Calculated properties

- bare, unpassivated (110) InP, O atom (in O3Ru; bonded to Ru, and to In of the surface) of reacted RuO4 (split into O3Ru (on In and P) and O (on In and P)), areal coverage of 0.68 per square nanometer: HSE06 ΔSCF on r2SCAN+rVV10 geometries (remark: not checked against measurements; other products may be lower; less sure, as electrons probably drifted into a level that the hole pulls down) O 1s XPS chemical shift referenced to the O atom bonded to Ru in the free RuO4 molecule -4.54 eV
- Fe_2 cluster supported on a WS2 monolayer, most stable flat-lying geometry: r2SCAN+rVV10 minimum intra-cluster Fe-Fe bond length 2.64 angstrom, closest contact with a surface S atom 2.07 angstrom, cluster net charge from Bader analysis 1.13 e, net Hirshfeld spin moment of the cluster 4.6 μB, E_adh, frozen free-cluster reference (positive = bound) 2.22 eV
- o-hafnium dioxide (Pca2_1), N-N pair (N_O–N_O), charge +1, spin 1/2, on the O site with 3 Hf at a mean 2.10 Å and the O site with 3 Hf at a mean 2.10 Å, about C1 symmetry, nucleus: O with 4 Hf at 2.10 to 2.31 Å, 2.52 Å from the atom with the most spin: DFT-HSE06 (remark: the electron may be partly the host's own) ¹⁷O HFC principal value Aii (lowest in magnitude) -2.34 MHz, ¹⁷O principal hyperfine coupling constant (middle by magnitude) -2.49 MHz, ¹⁷O HFC principal value Aii (greatest in magnitude) -7.06 MHz, core contribution to the ¹⁷O Fermi contact term 0.85 MHz
- reaction Ir(hfac)(CO)2* → Ir(hfac)(CO)* + CO* on Ir(211) precovered with 1.1 hfac per nm², 1.82 nm² cell, hfac: hexafluoroacetylacetonate: harmonic transition-state theory on rev-vdW-DF2 (remark: this method missed its lab check on clean surfaces' barriers; may be too fast, as any rise to the separated fragments isn't counted) lg(k_fwd/s⁻¹) at 200 °C 12.6, lg(k_fwd/s⁻¹) at 300 °C 12.6, lg(k_fwd/s⁻¹) at 400 °C 12.6, decadic logarithm of the reactive sticking coefficient at 300 °C in the absence of blocking by the layer 0.0
- In-Ga-O in the amorphous phase (In:Ga at. ratio 1:1), Ga atom (bonded to 4 O; to 5 O without the defect; 2.18 Å from the defect) at an O vacancy (charge +2; the missing O was bonded to 3 Ga; nearest metals Ga at 2.2 Å, Ga at 2.2 Å, Ga at 2.8 Å, Ga at 2.9 Å and Ga at 3.5 Å): LAK on r2SCAN geometries (remark: such values missed their lab check; a learned potential made the glass) C_Q (e²qQ/h) of ⁷¹Ga 17.0 MHz
- Cu2Al3 (P-3m1), free-standing 1.16 nm diameter [2-1-10] nanowire, 30 atoms per repeat, as Al18Cu12: PBEsol on rescaled r2SCAN geometries (remark: functionals differ widely on its moments) maximum magnetic moment per atomic site 0.00 μB
- amorphous In-Ga-Zn oxide (In:Ga:Zn = 2:1:1), O atom (bonded to 2 In, 1 Ga and 1 Zn; 3.25 Å from the defect) at an O vacancy (charge 0; the missing O was bonded to 1 In, 2 Ga and 1 Zn; nearest metals Ga at 1.6 Å, Ga at 1.6 Å, In at 2.2 Å, Zn at 2.4 Å and In at 3.7 Å): LAK on r2SCAN geometries (remark: such values missed their lab check; a learned potential made the glass) ¹⁷O C_Q -1.89 MHz
- H_i close to the Ge(110)–GeO2 boundary, interface 1, 7.7 Å into the Ge, coordinated by 2 Ge in charge state +1 and 1 Ge in charge state -1, Fermi level at the valence-band maximum of Ge, relative to the H2 molecule: DFT-r2SCAN (remark: one site in one model; not checked against measurements) formation energy of the +1 charge state 1.37 eV, formation energy of the 0 charge state 1.80 eV